We ran transition-state theory on r2SCAN+rVV10 (no better than guessing on published processes) on the initial uptake of bis(ethylcyclopentadienyl)ruthenium after the inhibitor benzotriazole (100 Pa; a layer with a one-molecule gap in each cell wherever it stays) on adsorbate-free Ru(0001) against non-crystalline Si$_{3}$N$_{4}$ with 4.3 NH$_{2}$ and 4.3 NH per square nanometre (precursor pressure of 10 Pa) (remark: this method missed its lab check on sticking probabilities; first steps on ideal surfaces, not a film's selectivity; one patch of a glass that a learned potential made; the slab has a lower form; this approach missed its lab check on selectivity; uptake on Ru(0001) may be too high) and found that its log10 of the uptake selectivity for Ru(0001) over Si$_{3}$N$_{4}$ (ratio of rates) at 150 °C is 28.0, its log10 of the uptake selectivity for Ru(0001) over Si$_{3}$N$_{4}$ (ratio of rates) at 250 °C is 23.7 and its log10 of the uptake selectivity for Ru(0001) over Si$_{3}$N$_{4}$ (ratio of rates) at 350 °C is 20.7.